Crystal, Symmetry, Case, Theory, Remark, Result
Si0.5Ge0.5(100)(2×1) with two H per dimer (one on each atom), -, "etch step (*Ge)(*Si)GeH2 + H(g) → (*Si)GeH3 + *Ge• (H• breaking the Ge-Ge back bond; once the site has reacted with 1 H2), at a site with one Ge that starts bonded to H at 1.53, H at 1.54, Si at 2.39 and Ge at 2.43 Å, whose 2.43 Å bond breaks, 1.22 nm² cell", r2SCAN+rVV10, one random arrangement of the alloy, final-state length of the newly formed Ge–H bond 1.54 Å
MgO, Fm-3m, "vanadium at the magnesium position, charge +2, spin 1/2, about D4h symmetry, nucleus: Mg with 6 O at 2.06 to 2.13 Å, 3.01 Å from the atom with the most spin, mean of 4 alike", PBEsol on HSE06 geometries, the isotropic part lacks core polarization, isotropic hyperfine constant a(²⁵Mg) -2.22 MHz; b(²⁵Mg) = (A∥ − a)/2 -0.24 MHz
"aniline adsorbed on chlorinated α-Al2O3(0001), with 5.1 terminal Cl and 5.1 bridging OH per nm²", -, "adsorbed without dissociation, 0.73/nm²", r2SCAN+rVV10 in VASP, "not checked against measurements; distant slab atoms move, so it may depend on the cell's size; at best metastable, as a reacted form is lower in r2SCAN+rVV10", E_ads (negative for stable adsorption) -0.88 eV
breaking of the Si-N bond by F⁻(aq) in silicon nitride modeled as the cluster SiF3-N(SiH3)2, -, "associative attack at 1 molar etchant, with 4 more water molecules included explicitly", r2SCAN-D4/SMD//B3LYP-D4, this method missed its lab check, "Gibbs free energy of the reactant complex relative to the separated reactants at 25 °C 30.1 kJ/mol; relative Gibbs energy of intermediate 1 (adduct, 25 °C, separated reactants = 0) -33.7 kJ/mol; ΔG(separated reactants → transition state 2) for forming the Si–O bond at 25 °C -9.4 kJ/mol; Gibbs free energy of the second intermediate (adduct) relative to the separated reactants at 25 °C -23.9 kJ/mol; ΔG‡ of TS3 (step with 3 H transfers) with respect to the separated reactants at 25 °C 5.3 kJ/mol; G_rel of the 3rd intermediate (adduct, T = 25 °C, zero at isolated reactants) -37.8 kJ/mol"
dimerized Ge(100)-(2×1) slab with one Ge–SH and one Ge–H bond per dimer (all Ge–SH on the same side of the row), -, "band of the S-H stretch of weakly hydrogen-bonded SH bonded to Ge (one mode per cell) at the reacting site after the step S-H* + MoO2Cl2 → S-MoO2Cl* + HCl, supercell cross-section 1.3 nm²", rev-vdW-DF2, not checked against measurements; the product may have lower forms, IR intensity per cell with the field normal to the surface 0.1 km/mol
interstitial H in amorphous In-Ta oxide (In:Ta = 5:1), -, "Fermi level at the conduction band minimum, against ½H2", HSE06 (relaxed in HSE06), "a learned potential made the glass; not checked against measurements; single trapped electrons weren't searched, and may be lower in hybrids", standard deviation σ of the site-resolved formation energies at charge -1 (hydridic H only at charge -1) 0.32 eV
amorphous In-Ga-Zn-O (In:Ga:Zn = 5:1:6), -, "Zn atom (bonded to 4 O; 3.11 Å from the defect) at an O vacancy holding one H (charge +1; as H on metal; the missing O was bonded to 2 In and 1 Ga; nearest metals Ga at 1.8 Å, In at 2.5 Å, In at 2.5 Å, Zn at 3.2 Å and In at 3.6 Å)", LAK on r2SCAN geometries, such values missed their lab check; a learned potential made the glass, ⁶⁷Zn NQCC (C_Q) 27.1 MHz
Si dangling bond with three C back bonds near the interface of SiO2 on 4H-SiC{0001} polar faces, -, "0.8 Å into the 4H-SiC from interface 1, the Si face, (0001), of 4H-SiC against SiO2, total charge 0, reaction: Si• + H2S → Si-SH + H", LC-ωPBE + transition-state theory with a kT/h prefactor, "one path at one site in one model; more than one step, with one saddle converged; not checked against measurements", log10 of the ZPE-corrected forward rate constant in s⁻¹ at 125 °C -6.1; log10 of the ZPE-corrected forward rate constant in s⁻¹ at 400 °C 1.9
"Sn(NMe2)4 adsorbed on bare TiN(111), ending in Ti", -, "coverage 1.08 per nm², reacted: split into SnC6H16N3 (on Ti), C2H6N (on Ti) and 2 × H (on Ti), 1 Sn-N and 2 C-H bonds opened", rev-vdW-DF2, the same calculation in r2SCAN+rVV10 missed its lab check, "reactive chemisorption energy, gas-phase reference (negative = exothermic) -10.60 eV"
amorphous In-Ga-Zn oxide (In:Ga:Zn = 3:1:2), -, "Ga atom (bonded to 4 O; to 5 O without the defect; 2.14 Å from the defect) at an O vacancy (charge +2; the missing O was bonded to 2 In, 1 Ga and 1 Zn; nearest metals In at 2.0 Å, Ga at 2.1 Å, In at 2.6 Å, Zn at 2.8 Å and Zn at 3.2 Å)", DFT-r2SCAN, "not checked against measurements; a learned potential made the glass; includes a lasting rearrangement of the glass; without the cell's charged background, about 0.2 eV higher per unit of positive charge; with the core hole its sign may differ", Ga 1s XPS binding energy shift (initial-state approximation) referenced to the mean of all Ga sites in the defect-free film 0.14 eV; initial-state Ga 1s core-level shift (CLS) from the same atom's binding energy in the pristine structure 0.43 eV
"freestanding (001)-oriented Hf0.5Zr0.5O2 thin film 6 cation layers thick, cut from the ferroelectric orthorhombic Pca2_1 phase", -, "slab with 3 H2O taken up per side in a 26 Å² cell, c as the polar axis, Hf planes alternating with Zr planes, positive/negative faces defined as cut", r2SCAN+rVV10, "not checked against measurements; the film left that phase as it relaxed, and what it became depends on the search", "mean cation–O bond length for 3-coordinate O on the negatively polarized surface 2.08 Å; avg. O Bader charge (bound to 3 cations, negative polar face) -1.30 e"
bare m-HfO2(001) surface, -, "surface O atom (bonded to 2 Hf, and to Cl of the adsorbate; 0.1 Å above the adsorbate-free surface's top heavy atom) beside reacted Cl2 (split into Cl (on Hf) and Cl (on O)), adsorbed at a surface density of 0.95 × 10¹⁴ per cm²", HSE06 ΔSCF on r2SCAN+rVV10 geometries, "its lab check passed, but had no case like this; the surface is metastable, as it has a lower form; other products may be lower; less sure, as electrons probably drifted into a level that the hole pulls down", "O 1s BE (vs. E_vac of the adsorbate-free surface, one-point calibration to experiment) 538.20 eV; binding energy offset of the oxygen 1s photoemission peak from the substrate's own peak 2.15 eV"
"NH2/NH-terminated β-Si3N4(0001) (6.0 NH2/nm², 6.0 NH/nm²)", -, "etch step (*N)2SiF2 + HCl(g) + NH3(g) → (*N)SiClF2 + *NH + NH3(g) (HCl breaking the Si-N back bond, with NH3 as the proton's relay; once the site has reacted with 1 HF; the site also has a dative bond to *NH2), supercell cross-section 1.50 nm²", HSE06-D3(BJ)//r2SCAN+rVV10, not checked against measurements; other bonds change too, "overall reaction energy (isolated reactants to isolated products) -0.49 eV; ΔE_rxn (separated reactants → separated products, best site found) -0.95 eV; reaction energy from separated reactants to adsorbed products -0.46 eV"
"single Pd atom adsorbed at an A-type, square-microfaceted step of Co(0001)", -, -, transition-state theory on r2SCAN+rVV10 with RPBE's prefactor, "this method missed its lab check on barriers; the prefactor is assumed, and may be tenfold off; only a scale, as the barrier is under 3 kT", "interlayer mass-transport rate per path, exchange mechanism, downward, at 250 °C 1e+11 s⁻¹; interlayer mass-transport rate per path, exchange mechanism, downward, at 400 °C 1.9e+11 s⁻¹"
"thermal ALD of CuAl on Al/Cu-terminated η2-CuAl(001) (axes b < c < a) from [Cu(iPr-amd)]2, then Al(CH3)2Cl, then H2", -, "doses: 10 Pa for 2 s then 100 Pa for 10 s then 100 Pa for 10 s, with 5 s purges, iPr-amd: N,N'-diisopropylacetamidinate", a mean-field microkinetic model on rev-vdW-DF2 (worse than guessing on published processes), "this model missed its lab check; growth from the precursor alone may be false; the precursor already loosens a ligand as it lands; the model has no sink for the precursor's carbon, so any that stays limits growth; saturation is unsure, as dense layers rebuild the surface; no growth of CuAl, with solid C favoured; that may be false, as this functional puts deposition too far uphill", net number of Al atoms deposited per unit area per cycle at 100 °C 0.00 atoms/nm²; net number of Cu atoms deposited per unit area per cycle at 100 °C 0.00 atoms/nm²; net number of Al atoms deposited per unit area per cycle at 200 °C 0.00 atoms/nm²; net number of Cu atoms deposited per unit area per cycle at 200 °C 0.00 atoms/nm²
interstitial O near the interface of Al2O3 on Ge(001), -, "1.5 Å into the Ge from interface 2, the lower (001) face of Ge against Al2O3, bonded to 2 Ge at charge 0, bonded to 1 Al + 2 Ge at charge -2", HISS, one site in one model; one charge is only metastable; not converged with the cell's size; the same calculation in HSE06 missed its lab check, "E(0/-1) − EV, with EV of Ge 1.58 eV; E(0/-2) − EV, with EV of Ge 1.20 eV"
"ZrSSe/SnSe2 van der Waals bilayer in AbC AbC stacking, upper ZrSSe layer with S facing SnSe2, Se facing vacuum and Zr in between", -, "atomic planes listed from the bottom, A/B/C for anions, layers strained to share one in-plane unit cell", optB86b-vdW, not checked against measurements, VBM relative to the vacuum level above -5.980 eV; conduction band minimum relative to the top vacuum level -5.451 eV
amorphous InZnO_x (In/Zn = 1/1), -, "In atom (with a share of the trapped electrons; neighbours O at 2.13, 2.15, 2.23 and 2.28 Å; nearest metal Zn at 2.61 Å; 4.44 Å from the defect) at interstitial H (charge -1; as a hydroxyl; nearest metals Zn at 2.3 Å, In at 2.5 Å, Zn at 2.5 Å, Zn at 2.7 Å and In at 3.0 Å)", HSE06 on r2SCAN geometries, "such values missed their lab check, which had only other elements; a learned potential made the glass; it may ionize in a larger cell; metals trap two of the electrons, and in HSE06 such forms are almost never as stable as charge +1; includes a lasting rearrangement of the glass", QCC C_Q for In-115 280 MHz; quadrupolar asymmetry parameter ηQ 0.69
Ta replacing Si at the (211) twin in C11b-structured MoSi2, -, one segregated atom for every 0.85 nm² of boundary, DFT-PBEsol, not checked against measurements, "Rice-Wang change in work of separation per solute atom, solute left in its as-cleaved position (negative if embrittling) 1.28 eV"
cubic BP, -, "sodium at the boron position, charge state +1, 1 unpaired electron, off-center Na, free-carrier scattering neglected, defect concentration 1×10²⁰ cm⁻³", r2SCAN + T-matrix and Boltzmann transport, "this method missed its lab check on dopants that give free carriers; leaves out scattering by the defect's spin or reorientation; rough, as its spin state depends on the k-points; rough, as an atom is too loosely held to be harmonic; its structure depends on the supercell's size", suppression of the phonon thermal conductivity at room temperature 74 %; thermal resistivity increment ΔW (300 K) 6.1 m K/kW
reaction Ru(chd)(CO)3* → Ru(cyclo[CH2CHCHCHCHCH])(CO)3* + H* on Al-terminated RuAl(100) precovered with 16.1 H per nm², -, "1.61 nm² cell, chd: 1,3-cyclohexadiene", harmonic transition-state theory on rev-vdW-DF2, "this method missed its lab check on clean surfaces' barriers; may be too fast, as any rise to the separated fragments isn't counted", log10 k_fwd (s⁻¹) at 200 °C 1.3; log10 k_fwd (s⁻¹) at 300 °C 3.4; log10 k_fwd (s⁻¹) at 400 °C 4.8
4H-SiC, -, "complex of magnesium at the silicon position and fluorine at an interstitial site, 4H polytype, charge -1, C1 but nearly Cs symmetry, local vibrational mode: the 5th highest of 6 found about its light atoms, mostly of atoms other than the defect's F and Mg, in a phonon gap", DFT-r2SCAN, the structure changed as it relaxed; further local modes may be missing, greater of the fractional contributions to the mode kinetic energy from the 2 C neighbours 2.03 Å away from the Mg of the defect 0.39; fractional contribution of the defect's magnesium atom to the kinetic energy of the mode 0.09; mode KE fraction on one C (2.08 Å from defect Mg) 0.09; lesser of the fractional contributions to the mode kinetic energy from the 2 C neighbours 2.03 Å away from the Mg of the defect 0.07; mode KE fraction on one Si (2.57 Å from defect Mg) 0.06; mode KE fraction on one C (2.31 Å from defect Mg) 0.06
HfS2 (P-3m1) with P on 5.56% of the S sites (1.7×10²¹ cm⁻³), -, "bulk layered host at its undoped r2SCAN+rVV10 lattice constants, regularly spaced neutral dopants, without spin-orbit effects", TASK on r2SCAN+rVV10 geometries, not checked against measurements, mean energy of the minority-spin P p level in the valence band (above the valence band edge) -0.360 eV; bottom of the minority-spin P p level in the valence band (above the valence band edge) -0.82 eV; top of the minority-spin P p level in the valence band (above the valence band edge) 0.18 eV; filling of the minority-spin P p level in the valence band 64 %; share on P of the minority-spin P p level in the valence band 31 %
wet-etch step in which liquid water breaks the Si-C bond of Si(OH)3-CH2Si(OH)3 (cluster model for SiC or SiCO), -, "microsolvated by 3 additional waters, in pure water, associative channel", ωB97M-V/C-PCM//B3LYP-D4, "this method missed its lab check; in ωB97M-V/SMD it lies below a neighboring minimum, so is no barrier from that side", "first transition-state Gibbs energy referenced to infinitely separated reactants (silicon–oxygen bond formation and 2 hydrogen transfers, 25 °C) 102.5 kJ/mol"
Cl_O in amorphous In-Zn oxide (In:Zn = 5:1), -, -, DD-PBE0, "a learned potential made the glass; not checked against measurements; some sites trap no further electrons; some of its traps are shallow in r2SCAN, and may ionise in a larger cell", standard deviation of the (+1/-1) charge transition level over sites 0.42 eV
NbN, P-6m2, "germanium diffusing by the vacancy mechanism, substitutional on the Nb site, paired with a Nb vacancy, chemical potentials limited by the elemental phases or spontaneous vacancy formation, competing compounds neglected", DFT-r2SCAN, this method missed its lab check; diffusion in real samples may be far faster, activation energy for diffusion including vacancy formation in the niobium-rich limit 5.75 eV; activation energy for diffusion including vacancy formation in the nitrogen-rich limit 3.09 eV
monoclinic ZrO2, P21/c, "complex of carbon at the oxygen position and germanium at the zirconium position, global-minimum configuration found for each charge state", DFT-HSE06, not checked against measurements, "relaxation volume of the defect with charge +4, electron chemical potential at the VBM 8.0 Å³; relaxation volume ΔV_rel of the +4 charge state, Fermi energy at the conduction band edge 5.7 Å³; slope of defect formation energy vs. (001) biaxial tensile strain, charge state +4, Fermi level at VBM -28 meV/%; rate of change of formation energy with axial tensile strain, stress applied along [100] only, charge +4, electron chemical potential at the valence band maximum 20 meV/%"
a single Pt adatom at an A step (with a square microfacet) of Zr(0001), -, -, transition-state theory on r2SCAN+rVV10 with PBEsol's prefactor, this method missed its lab check on barriers; the slab's magnetism may be an artefact, hop frequency per pathway along the bottom of the step at 25 °C 120 s⁻¹; hop frequency per pathway along the bottom of the step at 100 °C 14000 s⁻¹; hop frequency per pathway along the bottom of the step at 250 °C 3.2e+06 s⁻¹; hop frequency per pathway along the bottom of the step at 400 °C 6.5e+07 s⁻¹
wurtzite AlN, -, "complex of hafnium at the aluminum position and a vacancy on the nitrogen sublattice, charge -1, spin 1/2, about C1 symmetry, nucleus: Al with 4 N at 1.87 to 1.90 Å, 3.32 Å from the atom with the most spin", DFT-HSE06, the isotropic part lacks core polarization, aluminum-27 A-tensor principal value closest to zero 8.26 MHz; intermediate-magnitude principal component of A(²⁷Al) 8.34 MHz; aluminum-27 A-tensor principal value with the largest magnitude 10.3 MHz
zinc-blende GaP, -, "rhodium at the gallium position, total spin moment of 0 μB in the +2 charge state and 1 μB in the +1 charge state", DFT-r2SCAN, one charge would lose its carrier to a band; this method missed its lab check, charge-state transition level (+2/+1) referenced to the VBM -0.01 eV; charge-state transition level (+2/+1) under the CBM 1.86 eV
amorphous In-Zn oxide (In:Zn = 1:3), -, "Zn atom (bonded to 4 O; 2.40 Å from the defect) at interstitial H (charge +1; as a hydroxyl; nearest metals Zn at 2.4 Å, In at 2.5 Å, Zn at 2.5 Å, In at 2.6 Å and Zn at 3.0 Å)", DFT-r2SCAN, "not checked against measurements; a learned potential made the glass; without the cell's charged background, about 0.2 eV higher per unit of positive charge; with the core hole its sign may differ", Zn 1s XPS binding energy shift (initial-state approximation) referenced to the mean of all Zn sites in the defect-free film 0.05 eV; initial-state Zn 1s core-level shift (CLS) from the same atom's binding energy in the pristine structure 0.37 eV
defect complex of an oxygen vacancy and an added fluorine atom near the a-Hf0.5Zr0.5O2/a-SiO2 heterointerface, -, "depth in a-Hf0.5Zr0.5O2 = 0.3 Å, relative to interface 1", TASK, one site in one model; shallow levels aren't counted; includes a wider rearrangement of the stack; its depth differs with its charge, "stable defect charge at EF − EV = 0, with EV that of a-Hf0.5Zr0.5O2 1 e; stable charge state with the Fermi level at the conduction band minimum of a-Hf0.5Zr0.5O2 -1 e"